We ran rev-vdW-DF2 on the splitting of surface-bound SiH3Cl into surface-bound SiH2Cl and H on the Co/Si-terminated (100) face of CoSi already carrying 8.5 adsorbed chlorine atoms per square nanometer (1.17 nm² surface supercell) (remark: this method missed its lab check on clean surfaces' barriers; the surface itself rearranges; the layer rearranges into a higher form than its reference, and a lower one may exist) and found that its reverse reaction barrier with respect to separately adsorbed products is 0.49 eV.

We ran RPBE//rev-vdW-DF2 on the decomposition of surface-bound HCHO to surface-bound HCO and H on Ir(111) with 7.8 coadsorbed CO per nm² (1.03 nm² surface supercell) (remark: the layer rearranges into a higher form than its reference, and a lower one may exist; the saddle is mainly another motion than the bond's breaking) and found that its reverse reaction barrier with respect to separately adsorbed products is 0.74 eV.

When the surface reaction SiHI2* → SiHI* + I* on CsCl-type RuSi (110), Ru/Si-terminated, carrying 14.4 Si per nm² beforehand (0.97 nm² surface supercell) is calculated with optB88-vdW//rev-vdW-DF2 (remark: the same calculation in rev-vdW-DF2 missed its lab check on clean surfaces' barriers; the surface itself rearranges), the reverse reaction barrier with respect to separately adsorbed products is 0.65 eV.

When the reaction Rh(cyclo[CCH2CH2CHCHCH2CH2CH])* → Rh* + cyclo[CCH2CH2CHCHCH2CH2CH]* on Rh(211) precovered with 15.0 O per nm² (1.07 nm² surface supercell) is calculated with r²SCAN+rVV10//rev-vdW-DF2 (remark: the same calculation in rev-vdW-DF2 missed its lab check on clean surfaces' barriers; the surface itself rearranges; the layer rearranges into a higher form than its reference, and a lower one may exist; the search may have missed a lower arrangement of the layer; a lower path may have been missed; only an estimate, as no saddle converged; the slab's lower magnetic state isn't used), the reverse reaction barrier with respect to separately adsorbed products is 1.07 eV.

When the Si3H8* + Cl* → SiH3SiH2SiH2* + HCl* step on the (111) surface of NiSi, Ni/Si-terminated and precovered with 6.9 Cl per nm² (1.16 nm² surface supercell) is calculated with optB88-vdW//rev-vdW-DF2 (remark: the same calculation in rev-vdW-DF2 missed its lab check on clean surfaces' barriers; the surface itself rearranges), the reverse reaction barrier with respect to separately adsorbed products is 1.11 eV.

When SiH2Cl2* → SiHCl2* + H* on the Ni-terminated (100) surface of δ-Ni2Si (b < a < c setting) with 5.7 CO/nm² preadsorbed (1.05 nm² surface supercell) is calculated with optB88-vdW//rev-vdW-DF2 (remark: the same calculation in rev-vdW-DF2 missed its lab check on clean surfaces' barriers; the layer rearranges into a higher form than its reference, and a lower one may exist), the reverse reaction barrier with respect to separately adsorbed products is 0.11 eV, the transition-state level on the energy profile, with the gas-phase reactant as zero is -1.21 eV and the transition-state destabilization relative to the clean surface, both energies referenced to the gas (positive = less stable) is 0.43 eV.

We ran r²SCAN+rVV10//rev-vdW-DF2 on the decomposition of surface-bound SiH3CH3 to surface-bound SiH2CH3 and H on Si-terminated MnP-type RhSi(011) (b < a < c) bearing a Rh precoverage of 20.2 per nm² (1.58 nm² surface supercell) (remark: the same calculation in rev-vdW-DF2 missed its lab check on clean surfaces' barriers; the saddle has no imaginary mode on a rigid slab; the saddle is mainly another motion than the bond's breaking; further bonds break past the saddle) and found that its reverse reaction barrier with respect to separately adsorbed products is 2.34 eV and its transition-state level on the energy profile, with the gas-phase reactant as zero is -1.47 eV.

When the dissociative step Si2H6* → 2 SiH3* on the Si-terminated TaSi2(10-12) slab precovered to 11.8 Si nm⁻² (1.53 nm² surface supercell) is calculated with RPBE//rev-vdW-DF2, the reverse reaction barrier with respect to separately adsorbed products is 2.72 eV and the transition-state level on the energy profile, with the gas-phase reactant as zero is 1.53 eV.

We ran r²SCAN+rVV10//rev-vdW-DF2 on surface reaction Si3H8* → SiH3SiH2* + SiH3* over Si-terminated tetragonal MoSi2(112) pre-covered by 4.0 adsorbed N(CH3)2 per square nanometre (1.24 nm² surface supercell) (remark: the same calculation in rev-vdW-DF2 missed its lab check on clean surfaces' barriers; an adsorbed state may be short-lived; only an estimate, as no saddle converged) and found that its reverse reaction barrier with respect to separately adsorbed products is 2.08 eV.

When the dissociation of adsorbed SiH3Cl into adsorbed SiH3 and Cl on F-covered, Si-terminated tetragonal WSi2(112) (16.9 F nm⁻²) (1.24 nm² surface supercell) is calculated with r²SCAN+rVV10//rev-vdW-DF2 (remark: the same calculation in rev-vdW-DF2 missed its lab check on clean surfaces' barriers; the surface itself rearranges; the layer rearranges into a higher form than its reference, and a lower one may exist; the layer has a lower arrangement that the search missed; may include a further rebuilding of the surface), the reverse reaction barrier with respect to separately adsorbed products is 3.40 eV.

When the dissociation of adsorbed Si2H6 to adsorbed SiH3SiH2 and H on Ru(0001) with 2.5 preadsorbed acetylacetonate ligands per nm² (1.59 nm² cell, acac: acetylacetonate) is calculated with r²SCAN+rVV10//rev-vdW-DF2 (remark: the same calculation in rev-vdW-DF2 missed its lab check on clean surfaces' barriers; an adsorbate has partly split; the top lies below the separated reactants or products), the reverse reaction barrier with respect to separately adsorbed products is -0.17 eV.

We ran rev-vdW-DF2 on the dissociation of adsorbed CH3CH2I to adsorbed CH3CHI and H on Mo(110) with 2.3 preadsorbed acetylacetonate ligands per nm² (1.75 nm² cell, acac: acetylacetonate) (remark: this method missed its lab check on clean surfaces' barriers; an adsorbed state may be short-lived; the layer has a lower arrangement that the search missed) and found that its reverse reaction barrier with respect to separately adsorbed products is 0.92 eV.

When the reaction Si3H8* → SiH3SiHSiH3* + H* on Si-terminated Mo3Si(110) precovered with 3.7 PF3 per nm² (1.35 nm² surface supercell) is calculated with RPBE//rev-vdW-DF2 (remark: the layer rearranges into a higher form than its reference, and a lower one may exist; the barrier may be too high, as the path starts above the reactants' lowest state), the reverse reaction barrier with respect to separately adsorbed products is 1.19 eV.

When SiHCl3* dissociation into SiHCl2* and Cl* on Si-terminated NbSi2(10-12) with 16.3 preadsorbed F atoms per nm² (1.53 nm² surface supercell) is calculated with r²SCAN+rVV10//rev-vdW-DF2 (remark: the same calculation in rev-vdW-DF2 missed its lab check on clean surfaces' barriers; the surface itself rearranges; the layer rearranges into a higher form than its reference, and a lower one may exist; an adsorbed state may be short-lived; the layer has a lower arrangement that the search missed; the barrier may be too high, as the path starts above the reactants' lowest state; may include a further rebuilding of the surface), the reverse reaction barrier with respect to separately adsorbed products is 2.71 eV.

We ran rev-vdW-DF2 on the surface reaction SiH3CH3(a) → CH3(a) + SiH3(a) on Si-terminated NiSi2(111) with Cl preadsorbed at 9.5 atoms nm⁻² (1.15 nm² surface supercell) (remark: this method missed its lab check on clean surfaces' barriers; the surface itself rearranges; the layer rearranges into a higher form than its reference, and a lower one may exist; the barrier may be too high, as the path starts above the reactants' lowest state) and found that its reverse reaction barrier with respect to separately adsorbed products is 1.97 eV.